DFT-PBEsol run on Cu2AuIn (space group P4/mmm) finished: lowest optical phonon frequency at Γ (imaginary shown as negative) = 60.02 1/cm
DFT (LDA) run on ordered MgGe0.5Si0.5As2 (space group #82) finished: average volume per atom = 23 Å3/atom
PBEsol0 run on ordered RbCd0.5Zn0.5As (space group #187) finished: average volume per atom = 30 Å3/atom
TPSS run on PdAuIn2 (space group #164), +3% equibiaxial strain in (0001) finished: near-Fermi-level density of states (DOS, window half-width ≈ 0.2 eV) = 0.415 states/eV per atom, Fermi-surface average of vF = 9.512 10⁵ m/s
TASK run on GaAl2P2As (space group #156), +0.75% equibiaxial strain in (0001) finished: theoretical smallest direct gap = 2.579 eV
r²SCAN+rVV10 run on ordered Hf0.5Zr0.5SSe (space group #12), keeping the HfVS2Se2 lattice finished: mean distance to the closest neighbouring atom = 2.553 Å, average of the 6 shortest interatomic distances from the Zr site = 2.597 Å
DFT-PBEsol run on AgIn5S8 (space group #111) finished: stiffness matrix element C13 = 20.17 GPa, stiffness matrix element C33 = 35.22 GPa, stiffness matrix element C44 = 18.56 GPa, polycrystalline Poisson's ratio ν (Hill average) = 0.278, aggregate compressional wave velocity VP = 3.328 km s⁻¹, aggregate shear-wave velocity VS = 1.846 km s⁻¹
hybrid DFT (HSE06) run on CaMg3C8 (space group #71) finished: theoretical VBM–CBM gap = 3.4 eV